First-principles data

Crystal  Space group  System  Method  Remark  Result
ScNiAlN  P4/nmm  (100) surface, 6.6 Å film  r2SCAN+rVV10  -  density of states within about 0.2 eV of the Fermi level 0.473 states/eV per atom
(100) tetragonal BaMgAg surface  #139  7.1 Å slab  hybrid DFT (HSE06)  -  density of states within about 0.2 eV of the Fermi level 0.574 states/eV per atom
(100) tetragonal BaMgAg$_{2}$In surface  #119  9.0 Å slab  DFT (r2SCAN)  -  density of states within about 0.2 eV of the Fermi level 0.512 states/eV per atom
rhombohedral Mn$_{3}$Co$_{3}$Si$_{2}$  #160  -  DFT (r2SCAN)  -  density of states within about 0.2 eV of the Fermi level 0.252 states/eV per atom; spin polarisation near the Fermi level 48.62 %; largest spin moment on one atom 3.573 μB
monoclinic HfZr$_{2}$TiTe$_{8}$  #10  sheet, 1 monolayer  r2SCAN+SOC  doubtful  density of states within about 0.2 eV of the Fermi level 0.223 states/eV per atom
(100) orthorhombic BaNd$_{2}$CoO$_{5}$ surface  #71  3.7 Å slab  DFT (PBEsol)  -  density of states within about 0.2 eV of the Fermi level 1.204 states/eV per atom; spin polarisation near the Fermi level 44.95 %; largest spin moment on one atom 2.771 μB
(010) orthorhombic Ru$_{3}$NiAl$_{6}$ surface  #38  6.5 Å slab  hybrid DFT (HSE06)  -  density of states within about 0.2 eV of the Fermi level 0.465 states/eV per atom
(110) tetragonal CaLaS$_{2}$ surface  #123  17.2 Å slab  SCAN+rVV10  -  density of states within about 0.2 eV of the Fermi level 0.300 states/eV per atom
(110) monoclinic Nb$_{2}$RuTe$_{4}$ surface  #12  3.5 Å slab  r2SCAN+SOC  -  density of states within about 0.2 eV of the Fermi level 1.300 states/eV per atom
(11$\bar{2}$0) rhombohedral V$_{2}$GaC surface  #160  8.7 Å slab  DFT (PBEsol)  -  density of states within about 0.2 eV of the Fermi level 0.762 states/eV per atom
(010) monoclinic Ta$_{5}$Mo$_{3}$ surface  #12  6.4 Å slab  hybrid DFT (HSE06)  -  density of states within about 0.2 eV of the Fermi level 0.730 states/eV per atom
(001) monoclinic Co$_{5}$Pt$_{2}$ surface  #12  17.1 Å slab  N12  -  density of states within about 0.2 eV of the Fermi level 1.191 states/eV per atom; spin polarisation near the Fermi level -71.96 %; largest spin moment on one atom 1.851 μB
rhombohedral La$_{2}$SbSe  #166  -  vdW-DF-cx  -  density of states within about 0.2 eV of the Fermi level 0.440 states/eV per atom; mean Fermi velocity 5.626 10⁵ m/s
(110) tetragonal LaRhGe surface  #109  6.1 Å slab  BEEF-vdW  -  density of states within about 0.2 eV of the Fermi level 0.846 states/eV per atom
tetragonal V$_{2}$WRh  #123  -  DFT (r2SCAN)  -  density of states within about 0.2 eV of the Fermi level 1.069 states/eV per atom
TiNi5Cu2  I4/mmm  -  DFT-LDA  -  density of states within about 0.2 eV of the Fermi level 0.684 states/eV per atom